{"compound": "AlGa₄In₂Sb₇", "space_group": "Imm2", "system": "neutral vacancy on the Sb sublattice (V_{Sb}) (next to 1 Al and 3 Ga), 28-atom host supercell, chemical potentials taken from the elemental phases", "method": "PBEsol", "E_f [eV]": 2.59}
{"compound": "Ga₂Pd₂SrBa", "space_group": "P3̄m1", "method": "r²SCAN-L", "near-Fermi-level density of states (DOS, window half-width ≈ 0.4 eV) [states/eV per atom]": 0.740}
{"compound": "SiSe₂ (silicon diselenide)", "space_group": "P2₁/c", "system": "S at the Se position (S_{Se}) (site 3 of 4), 1 of 32 replaced", "experiment": "undoped SiSe2 (phase not stated): band gap = 2.4 eV", "method": "DD-r²SCANH", "calculated largest gap near EF [eV]": 3.773, "calculated energy gap between occupied and unoccupied states [eV]": 3.773}
{"compound": "MgMn6P4", "space_group": "P-6m2", "system": "neutral Mg-on-P antisite (6-fold site), 33-atom cell", "method": "r²SCAN+rVV10", "near-Fermi-level density of states (DOS, window half-width ≈ 0.4 eV) [states/eV per atom]": 0.479, "spin polarization near the Fermi level [%]": -7.09, "total spin moment ms of the cell [Bohr magnetons]": 43.15, "largest local magnetic moment (spin contribution) [Bohr magnetons]": 2.969}
{"compound": "Ca5ZnPb3", "space_group": "P63/mcm", "system": "(10-10) surface, 8.1 Å film", "method": "r2SCAN", "near-Fermi-level density of states (DOS, window half-width ≈ 0.2 eV) [states/eV per atom]": 0.884}
{"compound": "Ba2CuBiO6", "space_group": "I4/mmm", "system": "neutral O vacancy (site 1 of 2), 40-atom cell, from the pure elements", "method": "HSE06", "remark": "doubtful: it includes the strain energy of another functional's geometry", "E_f [eV]": 0.29}
{"compound": "MgCd3SSe3", "space_group": "Cm", "system": "(010) surface, 10.6 Å film", "method": "TASK", "calculated band-gap energy [eV]": 3.16}
{"compound": "Si₂CGe", "space_group": "C2/m", "method": "HSE06", "near-Fermi-level density of states (DOS, window half-width ≈ 0.2 eV) [states/eV per atom]": 0.070}